Computed values

melt-quenched amorphous Al0.56Zr0.26Hf0.18O1.72; r2SCAN+rVV10 (remark: a learned potential made the glass); density d: 5.18 g/cm3
amorphous Hf0.42Nb0.35La0.18Si0.05Ox; r2SCAN+rVV10 (remark: a learned potential made the glass); density d: 6.60 g/cm3
amorphous Ge37S50Se13; r2SCAN+rVV10 (remark: a learned potential made the glass); volumetric mass density: 3.290 g/cm3; E: 21.985 GPa; average atomic coordination: 2.703; mean bond distance: 2.277 Å; energy of formation ΔEf: -0.255 eV per atom
melt-quenched amorphous Te0.5Ga0.3Ge0.14As0.06; r2SCAN+rVV10 (remark: a learned potential made the glass); density d: 5.32 g/cm3
melt-quenched amorphous Nb0.48Hf0.26Y0.2Zr0.06O2.14; r2SCAN+rVV10 (remark: a learned potential made the glass); density d: 5.92 g/cm3
amorphous Al80Mg14Ta6 oxide; r2SCAN+rVV10 (remark: a learned potential made the glass); density d: 3.58 g/cm3
a-Co0.71Ta0.2Hf0.09; DFT-r2SCAN (remark: a learned potential made the glass); density d: 12.0 g/cm3
amorphous Si30Ge18Te36Se16; r2SCAN+rVV10 (remark: a learned potential made the glass); density d: 4.31 g/cm3
amorphous Fe83B10Si7; DFT-r2SCAN (remark: a learned potential made the glass); density d: 7.27 g/cm3
amorphous Hf52Y37Ti11 oxide; r2SCAN+rVV10 (remark: a learned potential made the glass); volumetric mass density: 7.395 g/cm3; E: 145.259 GPa; average cation coordination number: 6.426; mean bond distance: 2.171 Å; energy of formation ΔEf: -3.763 eV per atom
amorphous In79Sn13Ga8 oxide; r2SCAN+rVV10 (remark: a learned potential made the glass); volumetric mass density: 6.775 g/cm3; E: 114.063 GPa; average cation coordination number: 5.679; mean bond distance: 2.139 Å; energy of formation ΔEf: -1.800 eV per atom
melt-quenched amorphous Ti0.51Bi0.49O1.75; r2SCAN+rVV10 (remark: a learned potential made the glass); density d: 6.67 g/cm3